DFT results

We ran LDA on a neutral Te vacancy (site 1 of 2) in Y8BTe4S3 (R-3m) (32-atom cell) and found that its D(E) averaged from about 0.4 eV below to about 0.4 eV above EF is 0.426 states/eV per atom. We ran LAK on MgNiH3 (Pm-3m) and found that its D(E) averaged from about 0.4 eV below to about 0.4 eV above EF is 0.123 states/eV per atom. When Vac_O× (next to 1 Ta) in NaBa3Ta2O9 (#164) (periodic cell with 45 atoms) is calculated with HSE06, the D(E) averaged from about 0.4 eV below to about 0.4 eV above EF is 0.413 states/eV per atom. When SrCaScCuO6 (#216) is calculated with WC, the D(E) averaged from about 0.4 eV below to about 0.4 eV above EF is 0.477 states/eV per atom. We ran HSE03 on Si_Ge× (site 2 of 8) in SnGe4Si (#6) (periodic cell with 24 atoms) and found that its D(E) averaged from about 0.4 eV below to about 0.4 eV above EF is 0.027 states/eV per atom. We ran MS-PBEl on Rh_Mo in D019 MoIr3 (1/6 substitution) and found that its D(E) averaged from about 0.4 eV below to about 0.4 eV above EF is 0.724 states/eV per atom. When Ge_Pt in fluorite-type PtAl2 (1/16 substitution) is calculated with PBEsol, the D(E) averaged from about 0.4 eV below to about 0.4 eV above EF is 0.366 states/eV per atom. When Ga_Pt in Pt3Cu5 (#166) (1/12 substitution) is calculated with HSE12s, the D(E) averaged from about 0.4 eV below to about 0.4 eV above EF is 0.301 states/eV per atom. When Zr3Ti3Sn2Pb (#189) is calculated with HSE03+SOC, the D(E) averaged from about 0.4 eV below to about 0.4 eV above EF is 0.551 states/eV per atom. We ran r2SCAN on V2W2B3C (Cm) and found that its D(E) averaged from about 0.4 eV below to about 0.4 eV above EF is 0.447 states/eV per atom. We ran LDA on Al_P× (4-fold site) in La2Ni4AlP3 (#115) (periodic cell with 30 atoms) and found that its D(E) averaged from about 0.4 eV below to about 0.4 eV above EF is 0.585 states/eV per atom. We ran r2SCAN on Ni_Co in Zr5CoPb3 (#193) (1/4 substitution) and found that its D(E) averaged from about 0.4 eV below to about 0.4 eV above EF is 0.842 states/eV per atom.